According to r2SCAN meta-GGA, Y7S (yttrium sulfide) (Cmcm) has a mean Bader effective charge QB of Y of 0.30 e and a mean Bader effective charge QB of S of -1.76 e.
According to r2SCAN meta-GGA, intermetallic La4Mg3Al (R-3m) has a mean Bader effective charge QB of La of 0.77 e, a mean Bader effective charge QB of Mg of -0.46 e and a mean Bader effective charge QB of Al of -1.73 e.
According to r2SCAN meta-GGA, Sr2CuTeS5 (Cmc21) has a mean Bader effective charge QB of Sr of 1.55 e, a mean Bader effective charge QB of Cu of 0.61 e, a mean Bader effective charge QB of Te of 1.23 e and a mean Bader effective charge QB of S of -0.99 e.
At the r²SCAN+rVV10 level, CsRb2I2Br (I4/mmm) shows a mean Bader effective charge QB of Cs of 0.82 e, a mean Bader effective charge QB of Rb of 0.83 e, a mean Bader effective charge QB of I of -0.82 e and a mean Bader effective charge QB of Br of -0.84 e.
According to r2SCAN meta-GGA, intermetallic TiOs3Be8 (P3m1) has a mean Bader effective charge QB of Ti of 1.42 e and a mean Bader effective charge QB of Os of -3.27 e.
At the r2SCAN meta-GGA level, Sr2IrPd3Ge4 (P-4m2) shows a mean Bader effective charge QB of Sr of 1.41 e, a mean Bader effective charge QB of Ir of -0.90 e, a mean Bader effective charge QB of Pd of -0.70 e and a mean Bader effective charge QB of Ge of 0.05 e.
At the r2SCAN meta-GGA level, LiUN2 (lithium uranium nitride) (I41/amd) shows a mean Bader effective charge QB of Li of 0.88 e, a mean Bader effective charge QB of U of 2.40 e and a mean Bader effective charge QB of N of -1.64 e.
According to r2SCAN meta-GGA, intermetallic Sc2AuIn (Fm-3m) has a mean Bader effective charge QB of Sc of 1.54 e, a mean Bader effective charge QB of Au of -1.86 e and a mean Bader effective charge QB of In of -1.22 e.
According to r2SCAN meta-GGA, TaCoP (tantalum cobalt phosphide) (Pnma) has a mean Bader effective charge QB of Ta of 1.33 e, a mean Bader effective charge QB of Co of -0.12 e and a mean Bader effective charge QB of P of -1.21 e.
According to r2SCAN meta-GGA, intermetallic LaNi4Pd (Cmmm) has a mean Bader effective charge QB of La of 1.52 e, a mean Bader effective charge QB of Ni of -0.22 e and a mean Bader effective charge QB of Pd of -0.66 e.
At the r2SCAN meta-GGA level, intermetallic DyNi2Ga3 (P6/mmm) shows a mean Bader effective charge QB of Dy of 1.58 e, a mean Bader effective charge QB of Ni of -0.63 e and a mean Bader effective charge QB of Ga of -0.11 e.
At the r2SCAN meta-GGA level, ScPd2Si2 (P4/nmm) shows a mean Bader effective charge QB of Sc of 1.65 e, a mean Bader effective charge QB of Pd of -1.20 e and a mean Bader effective charge QB of Si of 0.38 e.
According to r2SCAN meta-GGA, intermetallic YAu2Ga (P63/mmc) has a mean Bader effective charge QB of Y of 1.84 e, a mean Bader effective charge QB of Au of -1.08 e and a mean Bader effective charge QB of Ga of 0.31 e.
According to r2SCAN meta-GGA, KSb2(PO4)(SO4)2 (P-1) has a mean Bader effective charge QB of K of 0.91 e, a mean Bader effective charge QB of Sb of 2.16 e, a mean Bader effective charge QB of P of 3.91 e, a mean Bader effective charge QB of S of 4.05 e and a mean Bader effective charge QB of O of -1.44 e.
According to r2SCAN meta-GGA, intermetallic V3Cr2Ru3 (Immm) has a mean Bader effective charge QB of V of 1.00 e, a mean Bader effective charge QB of Cr of 0.19 e and a mean Bader effective charge QB of Ru of -1.13 e.
At the r2SCAN meta-GGA level, Gd4BC2Br3 (P21/m) shows a mean Bader effective charge QB of Gd of 1.67 e, a mean Bader effective charge QB of B of 0.00 e, a mean Bader effective charge QB of C of -2.21 e and a mean Bader effective charge QB of Br of -0.75 e.